Simulation summary

β-Si3N4 [P63/m], B on Si's site next to C on N's site, charge +1, spin 1/2, on the N site with 3 Si at a mean 1.73 Å, about C1 symmetry, nucleus: Si with 4 N at 1.70 to 1.90 Å, 2.71 Å from the atom with the most spin / DFT-HSE06 / atomic spin population (Voronoi partitioning): 0.006 electrons / atomic s spin population ρ$_{s}$ (PAW sphere): 0.001 electrons / l = 1 component of the spin population in the atom's PAW sphere: 0.001 electrons / d-orbital spin population in the atom's PAW sphere: 0.001 electrons
Si, Si self-interstitial (Si$_{\mathrm{i}}$), charge +1, spin 1/2, about C3v symmetry, nucleus: Si with 6 Si at 2.41 to 2.53 Å, part of the defect and with the most spin / PBEsol on HSE06 geometries (remark: this charge is never the stable one) / atomic spin population (Voronoi partitioning): 0.172 electrons
monoclinic HfO$_{2}$, F interstitial next to N substituting for O (F$_{\mathrm{i}}$–N$_{\mathrm{O}}$), charge -1, spin 1/2, on the O site with 3 Hf at a mean 2.08 Å, about C1 symmetry, nucleus: Hf with 6 O at 2.07 to 2.31 Å, 1 N at 2.10 Å and 1 F at 2.25 Å, 2.1 Å from the atom with the most spin / DD-PBE0 on HSE06 geometries (remark: this charge is never the stable one) / atomic spin population (Voronoi partitioning): 0.006 electrons
α-quartz SiO2 [P3221], As on Si's site next to interstitial F, charge +1, spin 1/2, about C1 symmetry, nucleus: Si with 4 O at 1.60 to 1.65 Å, 2.57 Å from the atom with the most spin / DD-PBE0 on HSE06 geometries / atomic spin population (Voronoi partitioning): -0.006 electrons
4H-SiC [P6$_{3}$mc], Mn substituting for Si (MnSi), 4H polytype, charge +1, spin 1, on the hexagonal site of Si, about C3v symmetry, nucleus: Mn with 4 C at 1.91 to 1.92 Å, part of the defect and with the most spin / DD-PBE0 on HSE06 geometries (remark: may be spin-contaminated) / atomic spin population (Voronoi partitioning): 2.436 electrons